Computed values

Crystal; Symmetry; Case; Functional; Result
Nb2N; P-31m, #162; vacancy-mediated migration of Bi, substitutional on the Nb site, paired with V_Nb; r2SCAN; "net Bader charge of the Bi atom in the transition state 0.02 e; m_Bi at the TS 0 Bohr magnetons; saddle-point relaxation volume 6.8 Å³; shortest Bi-N interatomic distance at the saddle point 2.38 angstrom; shortest Bi-Nb interatomic distance at the saddle point 2.89 angstrom"
Ta2N; P-31m, #162; N-site Bi (Bi_N), most favorable crystallographically distinct site; r2SCAN; "Bi Bader charge -1.01 e; Bi magnetic moment 0 Bohr magnetons; relaxation volume 28.2 Å³; d_min(Bi-Ta) 2.55 angstrom; d_min(Bi-N) 2.98 angstrom"
MoN; Pnma, #62; Mo-site Bi (Bi_Mo); r2SCAN; "Bi Bader charge 1.34 e; Bi magnetic moment 0 Bohr magnetons; relaxation volume 11.7 Å³; d_min(Bi-N) 2.35 angstrom; d_min(Bi-Mo) 2.83 angstrom"